monoclinic B<sub>3</sub>BiCa<sub>4</sub>O<sub>10</sub> in Cm, monoclinic by r²SCAN -> electronic permittivity by r2SCAN 3.35
rhombohedral barium monoxide (BaO) in R3m, rhombohedral by r²SCAN -> electronic permittivity by r2SCAN 3.95; vs experiment: BaO (rocksalt, Fm-3m): electronic permittivity 3.83
Ca3AsBr3 in Pm-3m by r²SCAN -> electronic permittivity by r2SCAN 4.57
orthorhombic Br<sub>3</sub>La<sub>2</sub>N in Ibam, orthorhombic by r²SCAN -> electronic permittivity by r2SCAN 4.52